[LDA] ScIr4In4 (space group R-3m): formation energy = -0.36 eV/atom
[r2SCAN+D4] Ir₃Zr₂HfSb₃ (space group Imm2, orthorhombic): formation energy = -1.08 eV/atom
[r2SCAN+rVV10] AcH3 (space group Fm-3m): formation energy = -0.70 eV/atom
[r²SCAN] Li3Ba4SiP2 (space group R3m): formation energy = -0.76 eV/atom
[r²SCAN] IrMg₂H₇ (space group Fm3̄m, cubic): formation energy = -0.22 eV/atom
[r2SCAN+U] FeCaO₃ (space group Pnma, orthorhombic): formation energy = -2.23 eV/atom
[r²SCAN] MgCaS₂ (space group Fd3̄m, cubic): formation energy = -2.04 eV/atom
[r²SCAN] V₂TlCs₃O₆F₂ (space group P3̄m1, trigonal): formation energy = -2.51 eV/atom
[r²SCAN] Cs2PtAs2 (space group Cmcm): formation energy = -0.65 eV/atom
[GGA-PBE] LiCs₄SiO₄ (space group I4̄, tetragonal): formation energy = -1.84 eV/atom
[r²SCAN] HfNi6Sb (space group Fm-3m): formation energy = -0.24 eV/atom
[r²SCAN] β-AlGaO₃: formation energy = -2.70 eV/atom
[r2SCAN+rVV10] ThPt3Hg (space group I4/mmm), no spin: formation energy = -0.80 eV/atom
[r2SCAN+rVV10] tetragonal Cu₂BaS₂: formation energy = -1.14 eV/atom
[r2SCAN+D4] CuBr-IV: formation energy = -0.30 eV/atom; vs measured: CuBr (F-43m): formation enthalpy = -104.6 kJ/mol (298 K)
[GGA-PBEsol] IrInSn (space group P4/nmm): formation energy = -0.21 eV/atom
[r²SCAN] Mg₃TeO₆ (space group R3̄, rhombohedral): formation energy = -2.34 eV/atom
[r²SCAN] CaAuPb (space group Pnma): formation energy = -0.67 eV/atom
[r²SCAN] Co₂Y₂I (space group P6̄m2, hexagonal): formation energy = -0.59 eV/atom
[GGA-PBEsol] ZnPb₃Ge₅O₁₄ (space group C2, monoclinic): formation energy = -1.56 eV/atom
[r²SCAN] HeZr₈C₄ (space group R3̄m, rhombohedral): formation energy = -0.48 eV/atom
[HSE06] ZnO (space group P4₂/mnm, tetragonal): formation energy = -1.52 eV/atom; vs measured: ZnO (zincite, P63mc): formation enthalpy = -348.3 kJ/mol, or -1.805 eV/atom (298 K)
[r2SCAN+rVV10] AlBaSi (space group P6₃/mmc, hexagonal): formation energy = -0.49 eV/atom
[r²SCAN] Al₄U (space group Imma, orthorhombic): formation energy = -0.23 eV/atom; vs measured: formation enthalpy = -31 kcal/mol, or -0.269 eV/atom (298 K)
[r²SCAN] CoPaSi₃ (space group I4mm, tetragonal): formation energy = -0.55 eV/atom
[r²SCAN] MgAs2O6 (space group P-31m): formation energy = -1.77 eV/atom
[r²SCAN] SnRuLa (space group P4/nmm, tetragonal): formation energy = -0.60 eV/atom
[GGA-PBEsol] Co₂CaO₄ (space group P2₁/m, monoclinic): formation energy = -1.73 eV/atom
[r²SCAN] AlB2-type MgB₂ (space group P6/mmm, hexagonal): formation energy = -0.20 eV/atom; vs measured: formation enthalpy = -13.3 kcal/mol (298 K)
[GGA-PBEsol] Be₂AuPd₂Rh (space group P4/mmm, tetragonal): formation energy = -0.48 eV/atom
[r2SCAN+rVV10] LaSbSe (space group P4/nmm, tetragonal): formation energy = -1.77 eV/atom
[r2SCAN+rVV10] Al₂Cd₂S₅ (space group P4̄, tetragonal): formation energy = -1.02 eV/atom